oxygen vacancy (V_O) in amorphous indium gallium oxide with In:Ga = 2:1, sample #8 (180 atoms), Fermi level at the CBM, relative to ½O2 | HSE06 (relaxed in HSE06) (remark: a learned potential made the glass; not checked against measurements; the highest saddle's energy is only estimated) | lowest formation energy plus long-range migration barrier (charge +2) 2.32 eV
V_O in amorphous In-Ga-Zn-O (In:Ga:Zn = 1:1:4 at. ratio), sample #5 (156 atoms), Fermi level at the CBM, relative to ½O2 | HSE06 (relaxed in HSE06) (remark: a learned potential made the glass; not checked against measurements; corrected for the glass's own relaxation) | lowest formation energy plus long-range migration barrier (charge +2) 3.69 eV
oxygen vacancy (V_O) in amorphous gallium zinc oxide with Ga:Zn = 2:1, sample #5 (168 atoms), Fermi level at the CBM, relative to ½O2 | DFT-HSE06 (remark: a learned potential made the glass; not checked against measurements; a lower path may be missing) | lowest formation energy plus long-range migration barrier (charge +2) 4.85 eV
H_i in a-In-Ga-O (In:Ga = 1:1), sample #2 (180 atoms), Fermi level at the CBM, relative to ½H2 | DFT-r2SCAN (remark: a learned potential made the glass; the activation energy is too high, to judge by measurements) | lowest formation energy plus long-range migration barrier (charge +1) 0.11 eV
oxygen vacancy (V_O) in amorphous indium gallium oxide with In:Ga = 3:1, sample #3 (180 atoms), Fermi level at the CBM, relative to ½O2 | DFT-HSE06 (remark: a learned potential made the glass; not checked against measurements) | lowest formation energy plus long-range migration barrier (charge +2) 2.98 eV
H_i in a-Ga-Zn-O (Ga:Zn = 1:1), mean over samples, EF = E_CBM, vs. ½H2 | HSE06 (relaxed in HSE06) (remark: a learned potential made the glass; the activation energy is too high, to judge by measurements) | lowest formation energy plus long-range migration barrier (charge +1) 0.90 eV
V_O in amorphous In-Ga-Zn-O (In:Ga:Zn = 1:3:2 at. ratio), sample #6 (168 atoms), Fermi level at the CBM, relative to ½O2 | DFT-HSE06 (remark: a learned potential made the glass; not checked against measurements) | lowest formation energy plus long-range migration barrier (charge +2) 4.41 eV
oxygen vacancy (V_O) in amorphous gallium zinc oxide with Ga:Zn = 1:2, sample #6 (156 atoms), Fermi level at the CBM, relative to ½O2 | DFT-r2SCAN (remark: a learned potential made the glass; not checked against measurements) | lowest formation energy plus long-range migration barrier (charge +2) 4.33 eV